Computed values

WMoTe4 (Pmmn), sheet, 1 layer by HSE06@PBE → ionization energy 4.86 eV